{"compound": "orthorhombic GaN5Sc4(010)", "space_group": "Immm", "system": "8.9 Å thick", "method": "HSE", "surface formation energy [J m⁻²]": 1.1}
{"compound": "Ni2AuCuSn4", "space_group": "P-3m1", "system": "(10-10) surface, 3.5 Å film", "method": "HSE", "remark": "doubtful: it includes the strain energy of another functional's geometry", "surface formation energy [J m⁻²]": 0.9}
{"compound": "trigonal Al2Ge2Nd(11-20)", "space_group": "P-3m1", "system": "4.2 Å thick", "method": "GGA-PBEsol", "surface formation energy [J m⁻²]": 1.0}
{"compound": "Zr3C2", "space_group": "R-3m", "system": "(11-20) surface, 9.9 Å film", "method": "HSE", "remark": "doubtful: it includes the strain energy of another functional's geometry", "surface formation energy [J m⁻²]": 2.7}
{"compound": "orthorhombic Au5Cu6Ni(010)", "space_group": "Cmmm", "system": "11.7 Å thick", "method": "r²SCAN", "surface formation energy [J m⁻²]": 1.3}
{"compound": "tetragonal In2La4O(100)", "space_group": "I4/mmm", "system": "7.3 Å thick", "method": "r²SCAN", "surface formation energy [J m⁻²]": 0.9}
{"compound": "MgZn2O3", "space_group": "Cc", "system": "(010) surface, 14.5 Å film", "method": "r²SCAN", "surface formation energy [J m⁻²]": 1.3}
{"compound": "monoclinic Cd3MgS3Se(010)", "space_group": "Cm", "system": "10.3 Å thick", "method": "r²SCAN", "surface formation energy [J m⁻²]": 0.5}
{"compound": "rhombohedral CGeSi8(11-20)", "space_group": "R3m", "system": "5.6 Å thick", "method": "optB88-vdW", "remark": "doubtful: it includes the strain energy of another functional's geometry", "surface formation energy [J m⁻²]": 1.2}
{"compound": "orthorhombic Ag2SeSiTe2(010)", "space_group": "Cmc2_1", "system": "7.4 Å thick", "method": "r²SCAN", "surface formation energy [J m⁻²]": 0.1}
{"compound": "hexagonal iridium(0001)", "space_group": "P6_3/mmc", "system": "6.6 Å thick", "method": "GGA-PBEsol", "surface formation energy [J m⁻²]": 2.7}
{"compound": "tetragonal AgCl6CuTl2(100)", "space_group": "I4/mmm", "system": "13.7 Å thick", "method": "optPBE-vdW", "remark": "doubtful: it includes the strain energy of another functional's geometry", "surface formation energy [J m⁻²]": 0.3}
{"compound": "Ta8Nb5", "space_group": "P-1", "system": "(100) surface, 15.7 Å film", "method": "MACE-MPA-0 (machine-learned potential)", "surface formation energy [J m⁻²]": 2.4}
{"compound": "monoclinic SeSnTe(100)", "space_group": "C2/m", "system": "5.8 Å thick", "method": "HSE", "remark": "doubtful: it includes the strain energy of another functional's geometry", "surface formation energy [J m⁻²]": -0.1}
{"compound": "triclinic Co4FeNi7(001)", "space_group": "P-1", "system": "18.0 Å thick", "method": "r²SCAN", "surface formation energy [J m⁻²]": 2.3}
{"compound": "rhombohedral Al5Co2(11-20)", "space_group": "R-3m", "system": "6.9 Å thick", "method": "EAM (force field)", "surface formation energy [J m⁻²]": 1.3}
{"compound": "hexagonal BiInN2Ti4(11-20)", "space_group": "P-6m2", "system": "8.0 Å thick", "method": "r²SCAN", "surface formation energy [J m⁻²]": 1.4}
{"compound": "trigonal Co2Fe2NiPt(10-10)", "space_group": "P-3m1", "system": "7.0 Å thick", "method": "HSEsol", "remark": "doubtful: it includes the strain energy of another functional's geometry", "surface formation energy [J m⁻²]": 2.8}
{"compound": "K2OsO2Cl4", "space_group": "I4/mmm", "system": "(101) surface, 5.4 Å film", "method": "r²SCAN", "surface formation energy [J m⁻²]": 0.1}
{"compound": "orthorhombic AuLaS2(001)", "space_group": "Pmma", "system": "17.3 Å thick", "method": "HSE", "surface formation energy [J m⁻²]": 0.3}
{"compound": "monoclinic calcium hexafluorotitanate(100)", "space_group": "C2/m", "system": "4.1 Å thick", "method": "GGA-PBEsol", "surface formation energy [J m⁻²]": 0.3}
{"compound": "VMoAs4", "space_group": "Cm", "system": "(010) surface, 9.8 Å film", "method": "GGA-PBEsol", "surface formation energy [J m⁻²]": 1.6}
{"compound": "rhombohedral Mo3W4(11-20)", "space_group": "R3m", "system": "11.1 Å thick", "method": "GGA-PBEsol", "surface formation energy [J m⁻²]": 3.4}
{"compound": "MnP-type ZrTe", "space_group": "Pnma", "system": "(110) surface, 5.0 Å film", "method": "HSE", "remark": "doubtful: it includes the strain energy of another functional's geometry", "surface formation energy [J m⁻²]": 1.0}
{"compound": "trigonal Cl6CsLiTe(11-20)", "space_group": "P312", "system": "6.6 Å thick", "method": "GGA-PBEsol", "surface formation energy [J m⁻²]": 0.2}
{"compound": "tetragonal Al5NiPt2Ru2(110)", "space_group": "P4/mmm", "system": "6.4 Å thick", "method": "r²SCAN", "surface formation energy [J m⁻²]": 1.8}
{"compound": "hexagonal GaO3V(10-10)", "space_group": "P6_3/mmc", "system": "5.5 Å thick", "method": "SevenNet-0 (machine-learned potential)", "surface formation energy [J m⁻²]": 0.9}
{"compound": "orthorhombic PbSr2(001)", "space_group": "Pnma", "system": "10.1 Å thick", "method": "r²SCAN", "remark": "doubtful: it includes the strain energy of another functional's geometry", "surface formation energy [J m⁻²]": 0.6}
{"compound": "Y5Cu4Ga", "space_group": "P4/mmm", "system": "(110) surface, 9.7 Å film", "method": "HSE12s", "remark": "doubtful: it includes the strain energy of another functional's geometry", "surface formation energy [J m⁻²]": 1.1}
{"compound": "monoclinic Ag2InSr2(010)", "space_group": "C2/c", "system": "9.1 Å thick", "method": "HSE12s", "remark": "doubtful: it includes the strain energy of another functional's geometry", "surface formation energy [J m⁻²]": 0.7}
{"compound": "orthorhombic strontium orthostannate(110)", "space_group": "Cmce", "system": "10.4 Å thick", "method": "HSE", "surface formation energy [J m⁻²]": 1.2}
{"compound": "cubic Al2CTi6(111)", "space_group": "Fm-3m", "system": "14.1 Å thick", "method": "r²SCAN", "remark": "doubtful: it includes the strain energy of another functional's geometry", "surface formation energy [J m⁻²]": 1.9}